First-principles data

Ga2AlP2As (P3m1) (-3.6% isotropic strain within the (0001) plane) was studied in HSE06@PBE, where its computed smallest valence-to-conduction band gap at the same k-point equals 2.221 eV.
Within GW (G₀W₀@PBE), magnesite (MgCO3) (R-3c) (+3% isotropic strain within the (0001) plane) is found to have a computed smallest valence-to-conduction band gap at the same k-point of 8.480 eV.